Simulation summary

## m-HfO<sub>2</sub>, oxygen divacancy (Vac<sub>O</sub>–Vac<sub>O</sub>), on O bonded to 4 Hf at 2.20 Å on average and O bonded to 4 Hf at 2.20 Å on average, magnetization 0 μB per cell at charge -2 and 1 μB per cell at charge -3
hybrid DFT (HSE06) results
remark: the spin is unsure
transition level above valence band (-2/-3): 5.64 eV
transition level below conduction band (-2/-3): 0.08 eV